{"compound": "H₂(ads) on Ir(111) precovered with cyclopentadienyl (Cp) groups at 2.5 per nm²", "system": "simulation cell of 1.61 nm² in the surface plane", "method": "rev-vdW-DF2", "Bader charge on the adsorbate (net) [e]": -0.02, "work function change upon adsorption, ΔΦ [eV]": 0.00, "maximum harmonic vibrational wavenumber of the adsorbate [1/cm]": 4188}
{"compound": "SiH3CH3 adsorbed on Si-terminated TaSi2(10-12) precovered with 7.9 Br per nm²", "system": "1.53 nm² cell", "method": "rev-vdW-DF2", "remark": "the surface itself rearranges; an adsorbed state may be short-lived; the layer has a lower arrangement that the search missed; may include a further rebuilding of the surface", "Bader charge on the adsorbate (net) [e]": 0.00, "work function change upon adsorption, ΔΦ [eV]": 0.02, "maximum harmonic vibrational wavenumber of the adsorbate [1/cm]": 3023}
{"compound": "CH2N(CH2)CH2CH2N adsorbed on Co/Si-terminated CoSi2(110)", "method": "rev-vdW-DF2", "Bader charge on the adsorbate (net) [e]": -2.06, "work function change upon adsorption at one adsorbate per 1.21 nm² [eV]": -1.07, "maximum harmonic vibrational wavenumber of the adsorbate [1/cm]": 3077}
{"compound": "iPrOH adsorbed on bare hexagonal La2O3(0001)", "system": "coverage 0.83 per nm², intact", "method": "r²SCAN+rVV10", "Bader charge on the adsorbate (net, positive for electron loss) [e]": -0.04, "change in vacuum level on adsorption [eV]": -0.05}
{"compound": "CH₃CHOH/Ru(0001) precovered with cod at a density of 1.3 nm⁻²", "system": "1.59 nm² cell, cod: 1,5-cyclooctadiene", "method": "rev-vdW-DF2", "Bader charge on the adsorbate (net) [e]": -0.29, "work function change upon adsorption, ΔΦ [eV]": -0.15, "maximum harmonic vibrational wavenumber of the adsorbate [1/cm]": 3461}
{"compound": "SiH4 adsorbed on Si-terminated NbSi2(10-12) precovered with 13.7 Si per nm²", "system": "1.53 nm² cell", "method": "rev-vdW-DF2", "remark": "the layer has a lower arrangement that the search missed", "Bader charge on the adsorbate (net) [e]": -0.03, "work function change upon adsorption, ΔΦ [eV]": -0.04, "maximum harmonic vibrational wavenumber of the adsorbate [1/cm]": 2174}
{"compound": "Co(CO)₄ adsorbed on the mixed aluminum/cobalt-terminated (110) face of CoAl already carrying 14.3 aluminum adatoms per square nanometer", "system": "simulation cell of 0.91 nm² in the surface plane", "method": "rev-vdW-DF2", "Bader charge on the adsorbate (net) [e]": -0.74, "work function change upon adsorption, ΔΦ [eV]": 0.75, "maximum harmonic vibrational wavenumber of the adsorbate [1/cm]": 2060}
{"compound": "SiH₂Cl₂ on F-passivated α-Al₂O₃(0001) with 5.1 terminal and 5.1 bridging F per nm²", "system": "undissociated, 0.73 molecules/nm²", "method": "r²SCAN+rVV10", "remark": "at best metastable, as a reacted form is lower in r2SCAN+rVV10", "Bader charge on the adsorbate (net, positive for electron loss) [e]": 0.05, "change in vacuum level on adsorption [eV]": -0.85}
{"compound": "hydrogen adatom on Si-terminated WSi₂(112) (tetragonal) bearing 4.0 preadsorbed N(CH₃)₂ groups per square nanometre", "system": "simulation cell of 1.24 nm² in the surface plane", "method": "rev-vdW-DF2", "Bader charge on the adsorbate (net) [e]": -0.64, "work function change upon adsorption, ΔΦ [eV]": 0.06, "maximum harmonic vibrational wavenumber of the adsorbate [1/cm]": 1947}
{"compound": "CH3C(C)C(C)CH3 adsorbed on Ru/Si-terminated CsCl-type RuSi(110) precovered with 14.4 Si per nm²", "system": "0.97 nm² cell", "method": "rev-vdW-DF2", "remark": "the surface itself rearranges; the layer rearranges into a higher form than its reference, and a lower one may exist", "Bader charge on the adsorbate (net) [e]": -3.74, "work function change upon adsorption, ΔΦ [eV]": -0.52, "maximum harmonic vibrational wavenumber of the adsorbate [1/cm]": 3041}
{"compound": "CH₃ on silicon-terminated tetragonal MoSi₂(112) with a pre-existing CO coverage of 9.7 per nm²", "system": "simulation cell of 1.24 nm² in the surface plane", "method": "rev-vdW-DF2", "remark": "the surface itself rearranges; the layer rearranges into a higher form than its reference, and a lower one may exist; an adsorbed state may be short-lived; the layer has a lower arrangement that the search missed; may include a further rebuilding of the surface", "Bader charge on the adsorbate (net) [e]": -0.55, "work function change upon adsorption, ΔΦ [eV]": -0.37, "maximum harmonic vibrational wavenumber of the adsorbate [1/cm]": 3065}
{"compound": "Mo(acac)3 on Mo(110) precovered with 9.1 × 10¹⁴ O atoms/cm²", "system": "1.75 nm² cell, acac: acetylacetonate", "method": "rev-vdW-DF2", "Bader charge on the adsorbate (net) [e]": -1.15, "work function change upon adsorption, ΔΦ [eV]": -1.68, "maximum harmonic vibrational wavenumber of the adsorbate [1/cm]": 3116}